compound; symmetry; theory; electronic DOS at the Fermi energy [per eV per atom]
monoclinic Nb2GaTe4; C2/m; r²SCAN+rVV10; 0.37